## SiH$_3$SiH$_2$ on the (10$\bar{1}$5) face of ruthenium precovered by N,N′-dimethylacetamidinate at 2.4 per nm², 1.69 nm² cell, Me-amd: N,N'-dimethylacetamidinate
rev-vdW-DF2 results
remark: this method missed its lab check on clean surfaces; an adsorbate has partly split; an adsorbed state may be short-lived
formation energy (against SiH4(g) and H2(g)): -3.84 eV

## a 6-atom Ir cluster on bare monoclinic ZrO2(-111), lowest form found, unreacted with the surface
rev-vdW-DF2 results
remark: the same calculation in r2SCAN+rVV10 missed its lab check; rests on an intact structure that is metastable against reacting with the surface
binding energy per atom against isolated adatoms (positive if bound): 2.08 eV
energy to detach one atom as an isolated adatom: 2.35 eV
energy to split into adsorbed clusters of 4 and 2 atoms: 2.70 eV
energy to split into adsorbed clusters of 3 and 3 atoms: 2.48 eV

## hydroxylated monoclinic HfO$_2$($\bar{1}$11) surface (2.3 terminal OH/nm², 2.3 bridging OH/nm²), Ga atom (in C2H6GaO; bonded to O and C, and to 2 O of the surface) of the adsorbed product of the step O-GaEt2* + H2O → O-GaEt(OH)* + C2H6 (earlier: GaEt3 binds at O-H and loses Et as C2H6), adsorbed at an areal density of 0.76/nm²
r2SCAN+rVV10 results
remark: the product may have lower forms
bond length Ga-O: 1.91 Å
bond length Ga-C: 1.94 Å
shortest bond length Ga-O (to the surface): 1.83 Å
longest bond length Ga-O (to the surface): 1.93 Å
height above the adsorbate-free surface's top heavy atom: 0.8 Å

## wurtzite AlN (P6$_3$mc, No. 186), pair made of Sc at the Al position and an interstitial H atom, charge-state-specific ground-state geometry
HSE06 results
remark: not checked against measurements
change in formation energy at a hydrostatic volume change of -1.5% (charge +1, Fermi level at the valence band top): 176 meV
change in formation energy at a hydrostatic volume change of +1.5% (charge +1, Fermi level at the valence band top): -172 meV
change in formation energy at -2% biaxial strain in the (001) plane (charge +1, Fermi level at the valence band top): 231 meV
change in formation energy at +2% biaxial strain in the (001) plane (charge +1, Fermi level at the valence band top): -241 meV
change in formation energy at -1% strain under uniaxial stress along [100] in the most favourable orientation (charge +1, Fermi level at the valence band top): 32 meV
change in formation energy at +1% strain under uniaxial stress along [100] in the most favourable orientation (charge +1, Fermi level at the valence band top): -50 meV

## pyridine adsorbed on bare tetragonal W2N(001), of the β-Mo2N type, associative (non-dissociative) adsorption at 0.68 nm⁻²
rev-vdW-DF2 results
remark: the same calculation in r2SCAN+rVV10 missed its lab check; the surface is metastable, as it has a lower form
adsorption energy (negative if bound): -3.44 eV

## fourth intermediate in the aqueous cleavage of the Si-N bond of Si(NH2)2F-NHSiH3 (a cluster model of silicon nitride) by HF2⁻, 6 further explicit waters, etchant at 1 mol/L, associative path; at this point: adduct
B3LYP-D4/C-PCM results
Si-N distance (bond to the leaving group): 2.013 Å
Si-O distance (new bond): 1.757 Å
angle between the new bond and the bond to the leaving group: 88 degrees

## hydroxylated α-cristobalite SiO$_2$(101) (single silanols, 4.9 OH/nm²), band of the O-H stretch of OH bonded to Y (one mode per cell) at the reacting site before the step Y-O-H* + HfCl4 → Y-O-HfCl3* + HCl (earlier: YCp3 binds at O-H and loses Cp as CpH, then H2O replaces the grafted group's Cp with OH, releasing CpH (twice)), 1.6 nm² supercell
rev-vdW-DF2 results
remark: one OH had gained or lost an atom beforehand, which the equation doesn't show
mean length of the stretching bonds: 0.964 Å

## hydrogen-terminated silicon (100)-(2×1) with one hydrogen atom at each end of every dimer, band of the rock of CH3 bonded to O (mixed with the O-C stretch of CH3 bonded to O; 2 modes per cell) at the reacting site after the step Si-H* + Hf(MeCp)2Me(OMe) → Si-Hf(MeCp)2(OMe)* + CH4, 1.2 nm² supercell
rev-vdW-DF2 results
remark: not checked against measurements; the product may have lower forms
infrared intensity (per cell, field normal to the surface): 6.7 km/mol

## ($\bar{1}$11) HfF$_4$ surface, reaction Hf* + 4 F* + SiH4(g) → Hf vacancy + HfHF3(g) + SiH3F(g) at a top Hf atom (originally bonded to 6 F), surface unit cell of 1.78 nm²
ωB97M-V//r2SCAN+rVV10 results
remark: r2SCAN+rVV10 missed its lab check on which materials etch
overall reaction energy per atom removed: 3.85 eV

## amorphous SiC:H dielectric whose H atomic fraction is 42% (represented by Si$_{40}$C$_{44}$H$_{60}$), reaction Si-Si + CH3OH → Si-OCH3 + H-Si of one molecule with one Si-Si bond, product, at a typical 2.47 Å Si–Si bond, attacked Si bonded to 3 C and 1 Si, leaving Si to 3 C and 1 Si at 94°, 119° and 126° to the bond
r2SCAN+rVV10 results
remark: the glass is a bond-switching model
Bader charge of the attacked Si: 2.85 e
Bader charge of the leaving Si: 2.74 e
Bader charge of the molecule's O: -1.44 e
Bader charge of the transferred H: -0.65 e

## Ti3SiC2 (P63/mmc), Li migration by the interstitial mechanism
optB86b-vdW on r2SCAN geometries results
remark: not checked against measurements
migration barrier (within the (001) plane): 0.36 eV
upper bound on the migration barrier (in all three dimensions): 4.10 eV
solution energy at the highest saddle (against bulk Li): 1.70 eV

## non-crystalline In-Ga oxide of metal composition In:Ga = 1:5, Ga atom (bonded to 5 O at 1.88 to 2.08 Å), quenched structure 7, no defects
r2SCAN results
remark: such values missed their lab check; a learned potential made the glass
quadrupole coupling C_Q of ⁷¹Ga: -8.9 MHz
field-gradient asymmetry η: 0.80

## the aqueous cleavage of the Si-O bond of SiF3-OSi(OH)3 (a cluster model of SiO2) by water, 2 further explicit waters, in pure water, associative path
ωB97M-V/SMD//B3LYP-D4 results
remark: this method missed its lab check
Gibbs energy of the reactant complex relative to the separated reactants (25 °C): 10.2 kJ/mol
Gibbs energy of the first transition state relative to the separated reactants (Si-O forms, 25 °C): 20.7 kJ/mol
Gibbs energy of the first intermediate relative to the separated reactants (adduct, 25 °C): 3.6 kJ/mol
Gibbs energy of the second transition state relative to the separated reactants (H transfer, 25 °C): 10.7 kJ/mol
Gibbs energy of the second intermediate relative to the separated reactants (adduct, 25 °C): 10.3 kJ/mol
Gibbs energy of the third transition state relative to the separated reactants (H transfer, 25 °C): 27.6 kJ/mol

## fluorinated α-Al$_2$O$_3$ (0001) surface with an F coverage of 15.3 nm⁻², reaction Al(NH2)* + 2 F* → Al vacancy + AlF2(NH2)(g) at a top Al atom (originally bonded to 3 O and 3 F), surface unit cell of 1.37 nm²
HSE06-D3(BJ)//r2SCAN+rVV10 results
remark: not checked against measurements
desorption energy of the etch product: 4.77 eV

## non-crystalline Ga-Zn oxide of metal composition Ga:Zn = 5:1, Ga atom (bonded to 5 O; 3.70 Å from the defect) at interstitial H (charge +1; as a hydroxyl; nearest metals Ga at 2.4 Å, Ga at 2.5 Å, Ga at 2.7 Å, Ga at 3.1 Å and Ga at 3.4 Å)
HSE06 on r2SCAN geometries results
remark: such values missed their lab check; a learned potential made the glass; includes a lasting rearrangement of the glass
quadrupole coupling C_Q of ⁷¹Ga: -10.9 MHz

## adsorbed SiH$_4$ → adsorbed SiH$_3$ + adsorbed H on Rh(111) bearing 2.5 Me-amd ligands per nm², 1.57 nm² cell, Me-amd: N,N'-dimethylacetamidinate
r2SCAN+rVV10//rev-vdW-DF2 results
remark: the same calculation in rev-vdW-DF2 missed its lab check on clean surfaces' barriers; a bond is so stretched that an adsorbate may be little more than its pieces; the path may rise further; only an estimate, as no saddle converged; the slab's lower magnetic state isn't used
reverse activation barrier from the separately adsorbed products: 3.22 eV